* Mo1 S4 Zr1 (space group Pmmn, #59), ε = +3.6% along [100], all other strain components zero: r²SCAN+D3(BJ) near-Fermi-level density of states (DOS, window half-width ≈ 0.4 eV) 0.565 states/eV per atom, E$_{strain}$ 13.28 meV/atom, uniaxial stress (tension positive) 5.478 GPa